{"compound": "dissociative electron ionisation of an isolated BH(CO) molecule giving neutral B(CO), H⁺ and 2 outgoing electrons", "method": "CCSD(T)//ωB97X-D3(BJ)", "remark": "not checked against measurements", "thermochemical onset at 0 K [eV]": 17.95}
{"compound": "dissociative attachment (e + CS → C⁻ + S, gas phase)", "method": "ωB97M-V//ωB97X-D3(BJ)", "remark": "not checked against measurements", "thermochemical onset at 0 K [eV]": 6.02}
{"compound": "gas-phase dissociative electron attachment e⁻ + Ni(allyl) → Ni⁻ + allyl", "method": "B2GP-PLYP-D3(BJ)//ωB97X-D3(BJ)", "remark": "not checked against measurements", "thermochemical onset at 0 K [eV]": 0.92}
{"compound": "e + GaF₃(C₂H₄) → C₂H₄ + GaF₃+ + 2e (dissociative ionization, gas phase)", "method": "CCSD(T)//ωB97X-D3(BJ)", "remark": "not checked against measurements", "thermochemical onset at 0 K [eV]": 14.87}
{"compound": "gas-phase negative ion formation via e⁻ + RhH(CO) → Rh(CO) + H⁻", "method": "r2SCAN-D4//ωB97X-D3(BJ)", "remark": "not checked against measurements", "thermochemical onset at 0 K [eV]": 2.24}
{"compound": "gas-phase dissociative attachment (e + CuCl(PH₃) → PH₃ + CuCl⁻)", "method": "PBE0-D3(BJ)//ωB97X-D3(BJ)", "remark": "not checked against measurements", "thermochemical onset at 0 K [eV]": 0.38}
{"compound": "electron-induced fragmentation of a free Al(AsH₃) molecule into a singly charged aluminum cation, neutral AsH₃ and 2 outgoing electrons", "method": "CCSD(T)//ωB97X-D3(BJ)", "remark": "not checked against measurements", "thermochemical onset at 0 K [eV]": 6.14}
{"compound": "the gas-phase dissociative ionization e⁻ + MoCp(allyl)(CO)2 → MoCp(allyl)(CO) + CO⁺ + 2 e⁻", "method": "ωB97M-V//ωB97X-D3(BJ)", "remark": "not checked against measurements; a ground state's spin is unsure", "thermochemical onset at 0 K [eV]": 16.10}
{"compound": "gas-phase dissociative attachment (e + Ti(SH)₃ → SH + Ti(SH)₂⁻)", "method": "PBE0-D3(BJ)//ωB97X-D3(BJ)", "remark": "not checked against measurements; a ground state's spin is unsure", "thermochemical onset at 0 K [eV]": 2.21}
{"compound": "gas-phase dissociative electron attachment e⁻ + GaMe(OSiH3) → Ga(OSiH3) + CH3⁻", "method": "PBE0-D3(BJ)//ωB97X-D3(BJ)", "remark": "not checked against measurements", "thermochemical onset at 0 K [eV]": 0.91}
{"compound": "gas-phase ion-pair formation e⁻ + TaCl5(thf) → TaCl4(thf)⁺ + Cl⁻ + e⁻", "system": "thf: tetrahydrofuran", "method": "r2SCAN-D4//ωB97X-D3(BJ)", "remark": "not checked against measurements", "thermochemical onset at 0 K [eV]": 6.55}
{"compound": "the gas-phase dissociative ionization e⁻ + SOF → SF + O⁺ + 2 e⁻", "method": "B2GP-PLYP-D3(BJ)//ωB97X-D3(BJ)", "remark": "not checked against measurements", "thermochemical onset at 0 K [eV]": 18.93}